Calculated properties

With LDA+U, we obtain for Bi2NbVO8(100) [#119] (slab thickness = 7.4 Å) an electron affinity of 4.39 eV.
Calculations on TiVSi4(010) [#38] (slab thickness = 6.9 Å) with PBE (remark: doubtful: it includes the strain energy of another functional's geometry) yield a surface energy of 1.77 J/m².
With LDA, we obtain for 1T-TiSe2 (remark: doubtful: it includes the strain energy of another functional's geometry) a formation energy of -1.15 eV per atom.
With r2SCAN, we obtain for tin incorporated on the antimony sublattice (SnSb) in a sheet of ScSbSeTe2 (substituted fraction x = 1/7) (remark: doubtful) a substitution energy of -0.31 eV.
With PBE, we obtain for a neutral vacant oxygen site (VO) in Sc2O3 [#167] (O-rich environment, 40 atoms per supercell) (remark: doubtful: it includes the strain energy of another functional's geometry) a formation energy of 6.54 eV.
With PBEsol, we obtain for TiSiN2O [Cc] a lattice constant a of 9.570 Å, a lattice constant b of 5.816 Å, a lattice constant c of 5.095 Å, a density of 2.810 g/cm³, a mean distance to the nearest neighbour of 1.717 Å and a β of the conventional cell of 90.14 °.
With PBEsol, we obtain for Sn2CGe(11-20) [#160] (slab thickness = 7.8 Å) a surface energy of 0.64 J/m².
With revPBE, we obtain for monoclinic NaOH [P21/m] (under +0.75% of biaxial strain in the (010) plane) a calculated widest gap near the Fermi level of 3.286 eV and a calculated gap between filled and empty levels of 3.286 eV.
Calculations on WTi3C4 [#166] with PBEsol yield a density of states within about 0.4 eV of the Fermi level of 0.280 states/eV per atom.
With r2SCAN+rVV10, we obtain for ThOSe(100) [#129] (slab thickness = 10.0 Å) an electron affinity of 2.72 eV.
With PBE+D3(BJ), we obtain for a neutral vacant antimony site (VSb) in InSbSeTe2 [#160] (35-atom supercell, referenced to the pure elements) a formation energy of 1.74 eV.
Calculations on a sheet of Al2TeS with HSE06@PBE yield a calculated band gap of 1.86 eV.
With PBEsol, we obtain for Hg substituting for In (3-fold site) in In2CS [R3m] (12.5% Hg) a lattice constant a of 3.788 Å, a lattice constant c of 19.98 Å, a mean distance from the doped site to its 3 nearest neighbours of 2.247 Å and a change in volume per atom of 0.430 %.
Calculations on a neutral vacant barium site (VBa) in perovskite BaSnO3 (40-atom supercell) with PBEsol yield a mean outward shift of the defect site's first shell of neighbours of 0.125 Å and a largest shift of a host atom of 0.125 Å.
Calculations on ordered Ge0.5Si0.5O2 [#14] with PBE yield a shortest distance between two atoms of 1.768 Å.
With revTPSS, we obtain for chalcopyrite MgSnP2(110) (slab thickness = 6.3 Å) an ionization potential of 5.39 eV.